When a Ga-for-Si substitution in α-N<sub>4</sub>Si<sub>3</sub> in #159 (on the 6c site with 4 N neighbours at a mean 1.73 Å, with the pure elements as reservoirs) is calculated with r2SCAN with HSE06 band edges (remark: not checked against measurements), the formation energy with Fermi level in mid gap is 1.73 eV and the most stable charge with Fermi level in mid gap is -1 e.
We ran HSE06 on an interstitial Be atom in Si-I (in its lowest form at each charge) and found that its transition level above valence band (+2/+1) is 0.39 eV, its pressure coefficient of the transition level's height above the valence band (+2/+1) is 5 meV/GPa and its pressure coefficient of the transition level's depth below the conduction band (+2/+1) is -23 meV/GPa.
When the band of the bend of OH bonded to two Al (mixed with the bend of OH bonded to two Al and Hf; the 2nd highest in wavenumber of 3 such; one mode per cell) at the reacting site after the step O-H* + Hf(OMe)4 → O-Hf(OMe)3* + MeOH on hydroxylated (0001) surface of α-Al<sub>2</sub>O<sub>3</sub> at a bridging OH coverage of 15.3 nm⁻² (1.4 nm² cell) is calculated with rev-vdW-DF2 (remark: not checked against measurements; the product may have lower forms), the infrared intensity (per cell, field normal to the surface) is 0.0 km/mol.
When an O atom (bonded to 3 In and 1 Ga at 2.10 to 2.17 Å) in amorphous 10:1:1 indium-gallium-zinc oxide (defect-free, quenched sample 2) is calculated with r²SCAN (remark: such values missed their lab check; a learned potential made the glass), the quadrupole coupling C_Q of ¹⁷O is 2.26 MHz and the field-gradient asymmetry η is 0.80.
When WBr3 adsorbed on Si-terminated tetragonal WSi2(112) is calculated with RPBE//rev-vdW-DF2 (remark: the same calculation in rev-vdW-DF2 missed its lab check), the adsorption energy (negative if bound) is -4.14 eV and the formation energy (against W(s), HBr(g) and H2(g)) is -2.81 eV.
We ran HSE06 on r2SCAN geometries on an O atom (bonded to 3 Ga; 3.34 Å from the defect) at an O vacancy holding two H (charge +2; as one H on metal and a hydroxyl; the missing O was bonded to 1 In and 2 Ga; nearest metals In at 2.0 Å, Ga at 2.2 Å, Ga at 2.2 Å, Ga at 3.2 Å and In at 3.3 Å) in amorphous In-Ga oxide (In:Ga = 1:1) (remark: such values missed their lab check; a learned potential made the glass; the structure isn't a minimum in HSE06) and found that its quadrupole coupling C_Q of ¹⁷O is 6.21 MHz.
We ran PBEsol on the B step (close-packed, with a triangular microfacet) on the (111) surface of CoSi2 (fluorite structure, unreconstructed, terrace ending in a whole Si-Co-Si layer, one layer high, from the vicinal (221) surface with terraces 10.8 Å wide, lowest-energy edge termination in PBEsol at midway chemical potentials, whose least coordinated atom is Co with 6 neighbours, stoichiometric, mean over the Si atoms with 7 neighbours within 2.76 Å) and found that its outward displacement from the bulk site (normal to the vicinal surface) is -0.04 Å and its mean change in its bond lengths from the bulk is -0.8 %.
We ran r²SCAN on a Zn atom (neighbours O at 1.95, 1.95, 1.97 and 2.06 Å; H at 2.03 Å; nearest metal Zn at 2.92 Å; 2.03 Å from the defect) at interstitial H (charge 0; as H on metal; nearest metals Zn at 2.0 Å, Zn at 2.1 Å, Ga at 2.8 Å, Zn at 2.9 Å and Ga at 3.0 Å) in amorphous 2:2:1 indium-gallium-zinc oxide (remark: a learned potential made the glass; the isotropic part lacks core polarization; this form is never the stable one in HSE06) and found that its isotropic ⁶⁷Zn hyperfine coupling is -36.5 MHz, its principal ⁶⁷Zn hyperfine value (smallest in size) is -29.8 MHz, its principal ⁶⁷Zn hyperfine value (middle in size) is -38.0 MHz and its principal ⁶⁷Zn hyperfine value (largest in size) is -41.8 MHz.
We ran r2SCAN on HSE06 geometries on Mg on Hf's site next to N on O's site in monoclinic HfO2 in P21/c (charge +2, spin 1/2, on the O site with 3 Hf at a mean 2.08 Å, about C1 symmetry, nucleus: Hf with 6 O at 2.00 to 2.26 Å and 1 N at 2.61 Å, 2.61 Å from the atom with the most spin) (remark: the isotropic part lacks core polarization) and found that its isotropic ¹⁷⁷Hf hyperfine coupling a is -12.6 MHz and its axial ¹⁷⁷Hf hyperfine coupling b (A∥ = a + 2b) is 2.55 MHz.
We ran HSE06 on r2SCAN+rVV10 geometries on Ce-substituted Pca2₁ ZrO<sub>2</sub>, 6.25% of cation sites ((001) film at -1% biaxial strain, one quasi-random Zr30Ce2O64 cell, uniform polarization reversal through the tetragonal structure) (remark: not checked against measurements) and found that its switching barrier is 32.6 meV per formula unit.
We ran ωB97M-V//ωB97X-D3(BJ) on dissociative electron capture by gaseous InCl<sub>2</sub>(NiPr<sub>2</sub>) to give InCl(NiPr<sub>2</sub>) + Cl⁻ (remark: not checked against measurements) and found that its thermochemical threshold energy at 0 K is 0.27 eV.
When the arsenic monovacancy (V_As) in cubic AsIn in #216 (charge +3, no free-carrier scattering, 1e20 defects/cm³) is calculated with HSE06 (partly with r2SCAN force constants) + T-matrix and Boltzmann transport (remark: the same calculation in r2SCAN missed its lab check on dopants that give free carriers; the defect's scattering is probably a little low; a lower structure may have been missed; this charge state may not be the stable one), the lattice thermal conductivity at 300 K (free paths limited by boundaries to 20 nm) is 2.25 W/(m K), the lattice thermal conductivity at 300 K (free paths limited by boundaries to 100 nm) is 3.76 W/(m K) and the lattice thermal conductivity at 300 K (free paths limited by boundaries to 1000 nm) is 5.84 W/(m K).